First-principles data

At the LAK with a full core hole on r²SCAN geometries level, an O atom (neighbours In at 2.05 Å (which has 5 O), Zn at 2.06 Å (4 O), Zn at 2.06 Å (4 O), Zn at 2.09 Å (4 O)) in low-density a-InGaZnO₄ (ρ = 5.24 g/cm³) (quenched structure 4, no defects, broadening of 1 eV, energy axis shifted so the ZnO peak matches experiment) (remark: such values missed their lab check; a learned potential made the glass) shows a rising-edge energy at 0.25 Mb in the O K-edge absorption spectrum of 531.05 eV, an O K-edge XAS centroid (528–548 eV) of 538.11 eV, a location of the 1st of 4 maxima in the O K-edge absorption cross-section of 534.2 eV, a photon energy of O K-edge absorption peak 2 of 4 of 535.6 eV, an O K-edge absorption peak energy (3rd of 4 peaks) of 541.7 eV and an energy of the 4th of 4 peaks in the oxygen K-edge X-ray absorption spectrum of 547.1 eV.